ZnSeF (C2, no. 5), (100) facet, 6.8 Å thick; r2SCAN meta-GGA; electron affinity χ: 5.3 eV
Rb3TaSe2Po2 (Fmm2, no. 42), (110) facet, 8.5 Å thick; SCAN+rVV10; electron affinity χ: 3.0 eV
SrMg2O3 (Immm, no. 71), (010) facet, 8.3 Å thick; r2SCAN meta-GGA; electron affinity χ: 1.4 eV
SbS2 (C2/m, no. 12), atomically thin sheet, 1-layer-thick film; HSEsol; electron affinity χ: 3.2 eV